Calculated properties

When titanium iron germanide (TiFeGe) (space group P-62m) (non-spin-polarized) is calculated with DFT-r2SCAN, the bulk elastic modulus is 190 GPa.
We ran DFT-r2SCAN on sodium iron oxide (Na4FeO3) (space group Cc) and found that its site magnetic moment (max.) is 3.16 μ_B, its saturation magnetic polarisation J_s is 0.00 T and its ferromagnetic stabilization energy relative to the lowest competing magnetic order is -14 meV per magnetic atom.